Computed values

1. amorphous form of In2O3, O atom (of those within 4 Å) whose 1s level changes most at an O vacancy (charge 0): r²SCAN with a full core hole (remark: such values missed their lab check; a learned potential made the glass; most sites may ionize in a larger cell; some sites aren't minima in HSE06; some sites include a lasting rearrangement of the glass) O K-edge XAS centroid (528–548 eV, 1 eV broadening, calibrated to the measured ZnO peak, averaged over 21 sites) 538.14 eV, min E_centroid across 21 sites for O K-edge XAS (528–548 eV, 1 eV broadening, calibrated on the measured ZnO peak) 537.64 eV, highest O K-edge XAS centroid among 21 sites (528–548 eV window, 1 eV broadening, aligned to the experimental peak of ZnO) 538.59 eV, 1σ width of the distribution of O K-edge spectral centroids over 21 absorbing sites 0.25 eV, centre of gravity of the oxygen K-edge absorption spectrum over 528–548 eV, with 1 eV broadening and calibration to the measured peak of ZnO, averaged across the 8 sites with 3 In as bonded neighbours 538.20 eV, centre of gravity of the oxygen K-edge absorption spectrum over 528–548 eV, with 1 eV broadening and calibration to the measured peak of ZnO, averaged across the 13 sites with 4 In as bonded neighbours 538.11 eV
2. non-crystalline In–Ga–Zn oxide with [In]:[Ga]:[Zn] = 2:3:1, random O atom, without defects: r²SCAN with half a core hole (remark: such values missed their lab check; a learned potential made the glass) center of gravity of the O K-edge absorption between 528 and 548 eV, averaged over the 3 sites with 2 Ga and 2 Zn nearest neighbors (1 eV broadening, calibrated against the experimental ZnO peak) 539.29 eV, centre of gravity of the oxygen K-edge absorption spectrum over 528–548 eV, with 1 eV broadening and calibration to the measured peak of ZnO, averaged across the 4 sites with 3 Ga as bonded neighbours 539.31 eV, center of gravity of the O K-edge absorption between 528 and 548 eV, averaged over the 9 sites with 2 In and 1 Ga nearest neighbors (1 eV broadening, calibrated against the experimental ZnO peak) 538.80 eV, center of gravity of the O K-edge absorption between 528 and 548 eV, averaged over the 3 sites with 2 In and 2 Ga nearest neighbors (1 eV broadening, calibrated against the experimental ZnO peak) 538.88 eV, centre of gravity of the oxygen K-edge absorption spectrum over 528–548 eV, with 1 eV broadening and calibration to the measured peak of ZnO, averaged across the 6 sites with 2 In, 1 Ga and 1 Zn as bonded neighbours 538.72 eV, center of gravity of the O K-edge absorption between 528 and 548 eV, averaged over the 13 sites with 1 In and 2 Ga nearest neighbors (1 eV broadening, calibrated against the experimental ZnO peak) 538.97 eV
3. amorphous indium zinc oxide with an atomic In:Zn ratio of 1:5, random O atom, without defects: r²SCAN with half a core hole (remark: such values missed their lab check; a learned potential made the glass) center of gravity of the O K-edge absorption between 528 and 548 eV, averaged over the 6 sites with 2 In and 2 Zn nearest neighbors (1 eV broadening, calibrated against the experimental ZnO peak) 538.72 eV, center of gravity of the O K-edge absorption between 528 and 548 eV, averaged over the 4 sites with 1 In and 2 Zn nearest neighbors (1 eV broadening, calibrated against the experimental ZnO peak) 538.46 eV, center of gravity of the O K-edge absorption between 528 and 548 eV, averaged over the 20 sites with 1 In and 3 Zn nearest neighbors (1 eV broadening, calibrated against the experimental ZnO peak) 538.82 eV, centre of gravity of the oxygen K-edge absorption spectrum over 528–548 eV, with 1 eV broadening and calibration to the measured peak of ZnO, averaged across the 16 sites with 4 Zn as bonded neighbours 538.80 eV
4. amorphous In-Ga-Zn oxide (In:Ga:Zn = 2:2:1), hydroxyl's O at interstitial H (charge +1): r²SCAN with a full core hole (remark: such values missed their lab check; a learned potential made the glass; some sites include a lasting rearrangement of the glass) center of gravity of the O K-edge absorption between 528 and 548 eV, averaged over the 3 sites with 2 In and 1 Ga nearest neighbors (1 eV broadening, calibrated against the experimental ZnO peak) 539.33 eV, center of gravity of the O K-edge absorption between 528 and 548 eV, averaged over the 4 sites with 2 In and 1 Zn nearest neighbors (1 eV broadening, calibrated against the experimental ZnO peak) 539.35 eV, centre of gravity of the oxygen K-edge absorption spectrum over 528–548 eV, with 1 eV broadening and calibration to the measured peak of ZnO, averaged across the 4 sites with 3 In as bonded neighbours 539.30 eV, center of gravity of the O K-edge absorption between 528 and 548 eV, averaged over the 5 sites with 1 In and 1 Ga nearest neighbors (1 eV broadening, calibrated against the experimental ZnO peak) 539.74 eV, centre of gravity of the oxygen K-edge absorption spectrum over 528–548 eV, with 1 eV broadening and calibration to the measured peak of ZnO, averaged across the 4 sites with 1 In, 1 Ga and 1 Zn as bonded neighbours 539.35 eV, center of gravity of the O K-edge absorption between 528 and 548 eV, averaged over the 3 sites with 1 In and 1 Zn nearest neighbors (1 eV broadening, calibrated against the experimental ZnO peak) 539.16 eV